| Crystal | Case | Method | Remark | Apparent activation energy relative to the gas-phase reactant [eV] |
|---|---|---|---|---|
| reaction Ru(EtCp)(dmpd)* → Ru(CH3C(CH)CHC(CH2)CH3)(EtCp)* + H* on Ru(0001) | dmpd: 2,4-dimethylpentadienyl | r2SCAN+rVV10//rev-vdW-DF2 | the same calculation in rev-vdW-DF2 missed its lab check | -1.58 |
| dissociation of adsorbed C2H2 into 2 adsorbed CH on Rh(111) at a B precoverage of 23.8 nm⁻² | 1.01 nm² cell | optB88-vdW//rev-vdW-DF2 | the same calculation in rev-vdW-DF2 missed its lab check on clean surfaces' barriers; the layer has a lower arrangement that the search missed; the surface itself rearranges; counts from the reactant's rearranged layer; the top may be too high, as its layer is in a higher form than the reactant's | -2.42 |
| reaction Ti(N(CH3)2)2Cl2* → Ti(CH3NCH2)(N(CH3)2)Cl2* + H* on Si-terminated C54-TiSi2(111) | - | RPBE//rev-vdW-DF2 | the barrier may be too low, as DFT didn't follow the whole path | 1.51 |
| surface reaction SiH4(ad) → SiH3(ad) + H(ad) on the Si termination of tetragonal MoSi2(112) in the presence of preadsorbed Si (16.9 atoms per nm²) | 1.24 nm² cell | rev-vdW-DF2 | this method missed its lab check on clean surfaces' barriers; the layer has a lower arrangement that the search missed; the surface itself rearranges; counts from the reactant's rearranged layer | 0.11 |
| splitting of Al(CH3)3* into Al(CH3)2* and CH3* on the (110) face of molybdenum with preadsorbed bromine at 5.3 × 10¹⁴ cm⁻² | 1.12 nm² cell | r2SCAN+rVV10//rev-vdW-DF2 | the same calculation in rev-vdW-DF2 missed its lab check on clean surfaces' barriers; the layer rearranges into a higher form than its reference, and a lower one may exist | -1.09 |
| the reaction O2* → 2 O* on Ir(111) precovered with 1.9 CH2CHCH2 per nm² | 1.03 nm² cell | rev-vdW-DF2 | this method missed its lab check on clean surfaces' barriers; any barrier to entering the layer is left out | -1.66 |
| reaction CO2* → CO* + O* on Si-terminated CoSi2(111) precovered with 3.6 CO per nm² | 1.12 nm² cell | rev-vdW-DF2 | this method missed its lab check on clean surfaces' barriers; any barrier to entering the layer is left out | -0.02 |
| elementary step cyclo[CH2CH2CH2CH2CH2CH2]_ads → cyclo[CH2CH2CH2CH2CH2CH]_ads + H_ads at the Si-terminated Mo3Si(110) surface | - | RPBE//rev-vdW-DF2 | the barrier may be too low, as DFT didn't follow the whole path | 1.87 |
| dissociation of adsorbed CH3Cl into adsorbed CH3 and Cl on the Ni/Si-terminated NiSi(111) surface | - | RPBE//rev-vdW-DF2 | - | 0.58 |
| the reaction SiHCl3* → SiCl3* + H* on Co(0001) | - | RPBE//rev-vdW-DF2 | the path may rise further; it probably has a faster way to split; only an estimate, as no saddle converged; further bonds break past the saddle | 1.28 |